Calculated properties

* one Re atom on suspended single-layer 1T-TiS2 with a closest-spaced pair of V_S, one per face: r²SCAN+rVV10 (remark: not checked against measurements; the empty opening is metastable; a trap on the path costs more to leave; assumes that the spin changes freely) barrier to pass through the sheet from where it lands 0.96 eV
* single In adatom on free-standing monolayer h-BN with one B monovacancy under 6% biaxial tensile strain: rev-vdW-DF2 on r²SCAN+rVV10 geometries (remark: not checked against measurements; leaving the opening costs more) barrier to pass through the sheet from where it lands 0.01 eV
* one Cs atom on free-standing graphene bearing a double vacancy with 4 rim substitutions alternating between N and O: rev-vdW-DF2 on r²SCAN+rVV10 geometries (remark: not checked against measurements) barrier to pass through the sheet from where it lands 6.10 eV
* single Se atom on free-standing nanoporous graphene (one hexagon of six C atoms removed, 6 pore-edge atoms substituted by O): RPBE-D3(0) on r²SCAN+rVV10 geometries (remark: r2SCAN+rVV10 missed the one such barrier measured; the atom probably desorbs more easily than it passes; assumes that the spin changes freely; partly strain, at r2SCAN+rVV10's lattice constant) barrier to pass through the sheet from where it lands 1.51 eV
* one V atom on a free-standing 1H-WS2 sheet with an O impurity on one S site of the upper surface: rev-vdW-DF2 on r²SCAN+rVV10 geometries (remark: not checked against measurements; assumes that the spin changes freely) barrier to pass through the sheet from where it lands (from above) 3.07 eV, barrier to pass through the sheet from where it lands (from below) 2.95 eV
* one C atom on free-standing graphene with a trivacancy: r²SCAN+rVV10 (remark: r2SCAN+rVV10 missed the one such barrier measured; the atom falls into the opening, which then holds it; a hop in from further out wasn't calculated; leaving the opening costs more; changing places with one of the sheet's atoms may be far easier) barrier to pass through the sheet from where it lands 0.00 eV
* one Cl atom on a free-standing trigonal prismatic (1H) MoS2 monolayer with one top-plane S atom removed: HSE06-D3(BJ) on r²SCAN+rVV10 geometries (remark: r2SCAN+rVV10 missed the one such barrier measured; bonds of the sheet break open; new bonds form within the sheet; the guest pulls one of the sheet's atoms from its place; the atom probably desorbs more easily than it passes; partly strain, at r2SCAN+rVV10's lattice constant) barrier to pass through the sheet from where it lands (from above) 6.43 eV, barrier to pass through the sheet from where it lands (from below) 4.09 eV
* one Ta atom on free-standing pristine monolayer h-BN, at 2% biaxial tension: RPBE on r²SCAN+rVV10 geometries (remark: not checked against measurements; assumes that the spin changes freely) barrier to pass through the sheet from where it lands 3.41 eV
* one zinc atom on an unsupported 1T-phase TiS2 monolayer with one sulfur vacancy on the upper side: HSE06+rVV10 on r²SCAN+rVV10 geometries (remark: not checked against measurements; assumes that the spin changes freely) barrier to pass through the sheet from where it lands (from above) 1.62 eV, barrier to pass through the sheet from where it lands (from below) 1.31 eV
* one Ca atom on free-standing monolayer 1H-MoS2 with a 21.8° tilt boundary of pentagons and heptagons, with Mo-Mo bonds: RPBE on r²SCAN+rVV10 geometries (remark: not checked against measurements; the saddle is unconfirmed) barrier to pass through the sheet from where it lands 5.53 eV
* single Sr atom on free-standing monolayer 1H-MoTe2 with a single Mo vacancy: RPBE on r²SCAN+rVV10 geometries (remark: not checked against measurements; a trap on the path costs more to leave; leaving the opening costs more) barrier to pass through the sheet from where it lands 1.30 eV
* one Cd atom on free-standing pristine monolayer 1T-HfS2: rev-vdW-DF2 on r²SCAN+rVV10 geometries (remark: not checked against measurements; may not be converged) barrier to pass through the sheet from where it lands 4.71 eV
* one F atom on free-standing graphene with a four-atom hole (one C and its three neighbours) whose 6 rim atoms each carry one H: RPBE-D3(0) on r²SCAN+rVV10 geometries (remark: r2SCAN+rVV10 missed the one such barrier measured; only between two bound sites, not for getting free; leaving the opening costs more; partly strain, at r2SCAN+rVV10's lattice constant) barrier to pass through the sheet from where it lands 0.64 eV, barrier to pass through the sheet from its deepest site 0.86 eV
* one lead atom on an unsupported 1T-phase HfSe2 monolayer with one selenium vacancy on the upper side: rev-vdW-DF2 on r²SCAN+rVV10 geometries (remark: not checked against measurements; may not be converged; assumes that the spin changes freely) barrier to pass through the sheet from where it lands (from above) 3.60 eV, barrier to pass through the sheet from where it lands (from below) 2.46 eV
* one Sn atom on a free-standing 1H-MoSe2 sheet with an O impurity on one Se site of the upper surface: rev-vdW-DF2 on r²SCAN+rVV10 geometries (remark: not checked against measurements; assumes that the spin changes freely) barrier to pass through the sheet from where it lands (from above) 4.41 eV, barrier to pass through the sheet from where it lands (from below) 4.01 eV
* Re adatom on free-standing 1H-MoSe2 monolayer with a MoSe_6 vacancy, one Mo removed with all six nearest Se: HSE06+rVV10 on r²SCAN+rVV10 geometries (remark: not checked against measurements; the empty opening is metastable; a trap on the path costs more to leave; leaving the opening costs more) barrier to pass through the sheet from where it lands 0.69 eV
* single Se atom on free-standing 1L h-BN with a single B vacancy rimmed by 3 substitutional O atoms: HSE06-D3(BJ) on r²SCAN+rVV10 geometries (remark: r2SCAN+rVV10 missed the one such barrier measured; bonds of the sheet break open; the atom probably desorbs more easily than it passes; partly strain, at r2SCAN+rVV10's lattice constant) barrier to pass through the sheet from where it lands 3.65 eV
* one F atom on free-standing monolayer 1H-WS2 with two S vacancies, one in each face and as close as they can be: HSE06-D3(BJ) on r²SCAN+rVV10 geometries (remark: r2SCAN+rVV10 missed the one such barrier measured; bonds of the sheet break open; only between two bound sites, not for getting free; partly strain, at r2SCAN+rVV10's lattice constant) barrier to pass through the sheet from where it lands 2.69 eV
* one Cl atom on free-standing monolayer h-BN with a six-atom hole (one ring) whose 6 rim atoms each carry one H: RPBE-D3(0) on r²SCAN+rVV10 geometries (remark: r2SCAN+rVV10 missed the one such barrier measured; partly strain, at r2SCAN+rVV10's lattice constant) barrier to pass through the sheet from where it lands 0.73 eV, energy relative to the free atom (at the transition state for passing through) -0.10 eV, energy relative to ½ Cl2 (at the transition state for passing through) 1.20 eV, energy relative to an adatom on the pristine sheet (at the transition state for passing through) 0.52 eV
* V adatom on a free-standing 1T-PtS2 monolayer with a nearest-neighbour S divacancy across the layer, one vacancy in the top and one in the bottom face: rev-vdW-DF2 on r²SCAN+rVV10 geometries (remark: not checked against measurements; may not be converged; the empty opening is metastable; a trap on the path costs more to leave) barrier to pass through the sheet from where it lands 0.51 eV
* one Na atom on free-standing pristine graphene, at 2% biaxial tension: HSE06+rVV10 on r²SCAN+rVV10 geometries (remark: not checked against measurements) barrier to pass through the sheet from where it lands 13.66 eV
* one Pb atom on free-standing monolayer 1H-MoS2 with three empty S columns about one ring: RPBE on r²SCAN+rVV10 geometries (remark: not checked against measurements; leaving the opening costs more) barrier to pass through the sheet from where it lands 3.58 eV
* one Ca atom on free-standing monolayer 1H-WSe2 with one Se vacancy in the upper face: rev-vdW-DF2 on r²SCAN+rVV10 geometries (remark: not checked against measurements) barrier to pass through the sheet from where it lands (from above) 5.94 eV, barrier to pass through the sheet from where it lands (from below) 4.36 eV
* one O atom on free-standing graphene with a divacancy whose 4 rim atoms are replaced by O: HSE06-D3(BJ) on r²SCAN+rVV10 geometries (remark: r2SCAN+rVV10 missed the one such barrier measured; bonds of the sheet break open; a lower site may be missing; only between two bound sites, not for getting free; changing places with one of the sheet's atoms may be far easier; changing places with one of the sheet's atoms is probably far easier; partly strain, at r2SCAN+rVV10's lattice constant) barrier to pass through the sheet from where it lands 1.90 eV